Within HSE, the Ca–vacancy complex ($\mathrm{Ca_{Zr}}$–$\mathrm{V_{O}}$) in monoclinic ZrO$_2$ (space group P2$_1$/c, no. 14) (charge -1, spin 1/2, on the O site with 3 Zr at a mean 2.09 Å, about C1 symmetry, nucleus: Zr with 6 O at 2.05 to 2.27 Å, 3.48 Å from the atom with the most spin) (remark: hardly checked against measurements for such a metal; the orbital term is left out, and may be large; the isotropic part lacks core polarization) is found to have a b(⁹¹Zr) (axial hf coupling, A∥ = a + 2b) of -12.1 MHz.

Within PBEsol on HSE06 geometries, the C–Y complex ($\mathrm{C_{O}}$–$\mathrm{Y_{Hf}}$) in HfZrO$_4$ (space group Pc, no. 7) (polar orthorhombic phase, Hf and Zr in alternate (001) planes, charge 0, spin 1/2, on the O site with 2 Hf and 2 Zr at a mean 2.19 Å, about C1 symmetry, nucleus: Zr with 7 O at 1.99 to 2.28 Å, 4.54 Å from the atom with the most spin) (remark: this charge is never the stable one; the isotropic part lacks core polarization) is found to have a b(⁹¹Zr) (axial hf coupling, A∥ = a + 2b) of -1.20 MHz.